{"formula": "amorphous GaZnO_x (Ga/Zn = 5/1)", "case": "Ga atom (with a share of the trapped electrons; neighbours O at 1.87, 1.97 and 2.02 Å; nearest metal Ga at 2.54 Å; 1.78 Å from the defect) at an O vacancy holding one H (charge -1; as H on metal; the missing O was bonded to 2 Ga and 1 Zn; nearest metals Ga at 1.4 Å, Ga at 1.8 Å, Zn at 2.8 Å, Ga at 3.2 Å and Ga at 3.3 Å)", "xc": "HSE06 on r²SCAN geometries", "remark": "such values missed their lab check; a learned potential made the glass; metals trap two of the electrons; the sign means little, as η is near 1", "⁷¹Ga C_Q [MHz]": -24.9, "quadrupole asymmetry parameter η": 0.89}
{"formula": "a-InGaZnO (In:Ga:Zn = 2:3:1)", "case": "Ga atom (neighbours O at 1.85, 1.87, 2.11 and 2.16 Å; H at 1.60 Å; nearest metal Ga at 3.30 Å; 1.6 Å from the defect) at an O vacancy holding one H (charge +1; as H on metal; the missing O was bonded to 2 In and 2 Ga; nearest metals Ga at 1.9 Å, Ga at 2.4 Å, In at 2.4 Å, In at 2.8 Å and In at 3.4 Å)", "xc": "r²SCAN", "remark": "such values missed their lab check; a learned potential made the glass", "⁷¹Ga C_Q [MHz]": -26.3, "quadrupole asymmetry parameter η": 0.81}
{"formula": "amorphous InGaO_x (In/Ga = 1/5)", "case": "Ga atom (bonded to 5 O; to 4 O without the defect; 2.23 Å from the defect) at interstitial H (charge -1; as a hydroxyl; nearest metals Ga at 2.2 Å, Ga at 2.3 Å, Ga at 2.3 Å, Ga at 2.6 Å and Ga at 2.7 Å)", "xc": "r²SCAN", "remark": "such values missed their lab check; a learned potential made the glass; metals trap two of the electrons, and in HSE06 such forms are almost never as stable as charge +1; includes a lasting rearrangement of the glass", "⁷¹Ga C_Q [MHz]": -25.5, "quadrupole asymmetry parameter η": 0.68}
{"formula": "amorphous InGaO_x (In/Ga = 1/2)", "case": "Ga atom (bonded to 5 O at 1.84 to 2.18 Å), defect-free, melt-quenched sample 4", "xc": "LAK on r²SCAN geometries", "remark": "such values missed their lab check; a learned potential made the glass", "⁷¹Ga C_Q [MHz]": -18.5}